Calculated properties

Compound & Space group & Case & Theory & Remark & Result \\
\hline
ScNbBi & I4/mmm & - & PBEsol & - & formation energy from the elements -0.39 eV per atom \\
Cd2Ti2SnO8 & C2/m & - & PBEsol & doubtful & harmonic average of the effective mass of holes over crystal directions 1.392 m₀ \\
TeSeO4 & C2 & - & r²SCAN+D3(BJ) & - & conduction-band effective mass 0.45 m₀ \\
ZnCd$_2$Mg$_3$Se$_6$ & #115 & - & HSEsol & - & theoretical band-gap energy 2.41 eV \\
CuNi$_2$Pd$_4$Co & #99 & +1% biaxial strain in the (001) plane & PBEsol+DMFT & - & largest screened d-shell local moment in the paramagnetic phase 1.868 Bohr magnetons; maximum short-time (τ = 0) d-shell moment 1.993 Bohr magnetons \\
TaRbP$_2$O$_8$ & #12 & +1% uniaxial strain along [001] & DD-RSH-CAM & - & theoretical band-gap energy 7.34 eV \\
GaHg$_2$NaS$_4$ & #1 & - & optB88-vdW & doubtful: it includes the strain energy of another functional's geometry & total energy with respect to the I$\bar{4}$2m-ordered phase 20.89 meV atom⁻¹ \\
Pb$_4$La$_5$ & #12 & - & PBEsol & without LO-TO splitting & top zone-centre optical mode 133 cm-1 \\
Fe6AlGe & P-6m2 & spins ferromagnetic & r²SCAN & - & D(E) averaged from about 0.2 eV below to about 0.2 eV above E$_F$ 0.525 states/eV per atom; spin polarization ratio near the Fermi energy -28.68 %; highest spin magnetic moment among all atomic sites 2.637 Bohr magnetons \\
CuCaCl$_6$ & #148 & - & SevenNet-0 (machine-learned potential) & - & lowest Γ-point phonon frequency excluding acoustic modes (imaginary reported as negative) 56.17 cm-1 \\
ScSeS & #2 & - & mTASK & - & conduction-band effective mass 0.38 m₀ \\
LaSF & P4/nmm & -0.5% biaxial strain in the (001) plane & PET-MAD-S 1.6 (machine-learned potential) & - & strain energy E$_s$ 0.449 meV atom⁻¹; average in-plane stress (tensile positive) -0.762 GPa \\